Formula	Space group	Theory	Remark	Highest optical phonon frequency at Γ [1/cm]
CaGaMg2N3	#160	DFT (r2SCAN)	without LO-TO splitting	696
Na2BaSnS4	I-42m	DFT (r2SCAN)	without LO-TO splitting	346
Ba3F12Li4Sr	#229	DFT (PBEsol)	without LO-TO splitting	458
AgTeTl	#62	r2SCAN+rVV10	without LO-TO splitting	137